First-principles data

We ran r2SCAN on Ge4Sn3Si3C6 [Cm] and found that its density of states within about 0.4 eV of the Fermi level is 0.078 states/eV per atom and its energy of mixing from Ge2Si3C3 and Ge2Sn3C3 in the Pm structure is 27.92 meV/atom.

When the (110) surface of Au5Cu [P4/mmm] (6.1 Å film) is calculated with HSE06 (remark: doubtful), the density of states within about 0.2 eV of the Fermi level is 0.277 states/eV per atom.